- ZrPS in P4/nmm: SG4 heat of formation -1.38 eV/atom
- Au$_{2}$MoNb$_{2}$ in I4/mmm: DFT-r2SCAN heat of formation -0.19 eV/atom
- Ir$_{3}$Si in P4/mmm: MACE-MPA-0 (machine-learned potential) heat of formation -0.22 eV/atom; vs experiment: Ir3Si (I4/mcm): formation enthalpy -36.7 kcal/mol (298 K)
- HfNCl in R$\bar{3}$m: DFT-r2SCAN heat of formation -2.13 eV/atom